hybrid DFT (HSE06) gives TaCa2NaO5 (space group Immm) a theoretical minimum direct band gap of 4.904 eV, a mh* (harmonic average over directions) of 1.898 m_0, a Hill shear modulus of 49.58 GPa, a polycrystalline Young's modulus (Hill) of 130.6 GPa, a Voigt-Reuss-Hill Poisson ratio ν_VRH of 0.317 and a polycrystalline longitudinal elastic wave velocity vl of 6.222 km s⁻¹.
DFT (r2SCAN) predicts that Al2SrTe4 (space group I422) (-1.5% biaxial strain in the (001) plane) has a static dielectric constant κ of 10.9.
hybrid DFT (HSE06) predicts that Cu2ZnIn2Se3S2 (space group Cm) has a theoretical Eg of 1.10 eV.
DFT (r2SCAN) gives ZnNiPdCa2 (space group Imm2) (remark: without LO-TO splitting) a highest Γ-point phonon frequency of 214 cm-1.
AM05 predicts that ZnMo3 (space group Pm-3n) (remark: doubtful: the average over energy may be far from the value at the Fermi level itself, and can even change the other way) has a mean density of states in a window of roughly ±0.2 eV centred on EF of 0.654 states/eV per atom.
HSE06+D3 predicts that γ-gallium selenide (+2% uniaxial strain along [1-100], other dimensions held) has an avg. NN distance rNN of 2.458 angstrom, a shortest Ga–X distance (X in the first shell) of 2.452 angstrom and a d_max from Ga to its first coordination shell of 2.479 angstrom.
DFT (r2SCAN) predicts that Rb2SrPb2Se4 (space group C2/m) has a mh* (harmonic average over directions) of 1.047 m_0.
HSE03 predicts that RuGe2 (space group C2/m) has a mean atomic volume of 15.4 A^3/atom.
DFT (PBEsol) predicts that BiOsBa2O6 (space group R-3) (at 3 GPa) (remark: not the ground state) has a total magnetic moment per atom of 0.30 μ_B/atom.
DFT (PBEsol) gives NiCuCoAl (space group Pmmm) (remark: without LO-TO splitting) a highest Γ-point phonon frequency of 356 cm-1.
hybrid DFT (HSE06) predicts that perovskite gadolinium scandate (+1% uniaxial strain along [100]) has a theoretical Eg of 6.08 eV.
hybrid DFT (HSE06) predicts that Sn2Ge4Se2Te3S (space group Cm) (remark: doubtful) has a CBM effective mass of 0.19 m_0.
DFT (PBEsol) predicts that AgF (space group P63/mmc) (-1.2% biaxial strain in the (0001) plane) has a mean density of states in a window of roughly ±0.2 eV centred on EF of 0.310 states/eV per atom, an average electron speed at the Fermi level of 1.384 10⁵ m/s, an E_strained − E_unstrained of 0.797 meV/atom and a mean in-plane stress σ∥ (positive = tensile) of -0.835 GPa.
DFT (PBEsol) gives Si3GeSn2 (space group P3m1) a θD^el of 346.0 K.
DFT (r2SCAN) gives ordered VMo0.5W0.5 (space group Pmmm) a mean atomic volume of 14.5 A^3/atom.
evGW0@r²SCAN predicts that Cs2SbOF5 (space group I4mm) (on the lattice of Cs2BiOF5) has a theoretical minimum direct band gap of 7.256 eV.